First-principles data

| formula | theory | remark | thermochemical threshold at 0 K [eV] |
|---|---|---|---|
| gas-phase ion-pair formation e⁻ + AlMe(iPr) → Al(iPr)⁺ + CH3⁻ + e⁻ | ωB97M-V//ωB97X-D3(BJ) | not checked against measurements | 8.89 |
| gas-phase dissociative electron attachment e⁻ + GaH2Ph → GaH2 + Ph⁻ | ωB97M-V//ωB97X-D3(BJ) | not checked against measurements | 2.59 |